First-principles data

Ag3Cu2Al3 in P3m1, (11-20) surface, 5.7 Å film by PET-MAD-S 1.6 (machine-learned potential) -> surface energy 1.09 J/m^2
Pb2CdS3 in Cmcm, (001) surface, 5.8 Å film by DFT-PBEsol -> surface energy 0.18 J/m^2
TlRbS in P3m1, (11-20) surface, 8.6 Å thick film by BLYP+D3 (remark: doubtful: it includes the strain energy of another functional's geometry) -> surface energy 0.38 J/m^2
Ti8Si in I4/mmm, (100) surface, 17.2 Å thick film by DFT-HSE06 (remark: doubtful: it includes the strain energy of another functional's geometry) -> surface energy 2.08 J/m^2
WAs2 in C2/m, (010) surface, 6.6 Å film by DFT-r2SCAN -> surface energy 1.43 J/m^2
TaN (tantalum nitride) in I4_1md, (110) surface, 13.3 Å thick film by DFT-r2SCAN -> surface energy 3.19 J/m^2
VTaGe in Pnma, (010) surface, 5.1 Å thick film by DFT-r2SCAN -> surface energy 2.65 J/m^2
Pt5V4Ti in P4/mmm, (110) surface, 7.6 Å thick film by DFT-PBEsol -> surface energy 2.90 J/m^2
WMn2Si in Fm-3m, (110) surface, 10.1 Å film by WC (remark: doubtful: it includes the strain energy of another functional's geometry) -> surface energy 3.04 J/m^2
TlRuF6 in R-3m, (11-20) surface, 3.9 Å thick film by DFT-PBEsol -> surface energy 0.07 J/m^2
Rb2PBr5 in I4mm, (100) surface, 19.3 Å thick film by DFT-r2SCAN -> surface energy 0.11 J/m^2
Sc4SbBi3 in P2/c, (010) surface, 8.3 Å film by DFT-PBEsol -> surface energy 1.00 J/m^2